First-principles data

At the PBEsol level, Ag1 Co1 Cu1 [P3m1] (applied [11-20]–[0001] shear of +3%) shows a magnetic moment per atom of 0.00 Bohr magnetons per atom. At the PBE level, Mn3 N1 Sn1 [R-3m] ((0001) biaxial strain, ε = +1.6%) shows a magnetic moment per atom of 0.00 Bohr magnetons per atom. In experiments on unstrained Mn3 N1 Sn1 (perovskite, Pm-3m), the saturation moment per atom is 0.396 μB (ferromagnetic, per Mn atom). According to r2SCAN, F8 Mn1 Rb2 V1 [P2/c] has a magnetic moment per atom of 0.50 Bohr magnetons per atom. According to LDA, copper thiochromite (CuCr2S4) [P2/m] has a magnetic moment per atom of 0.72 Bohr magnetons per atom. Experimentally, CuCr2S4 (normal spinel, Fd-3m) has a saturation moment per atom of 0.654 μB.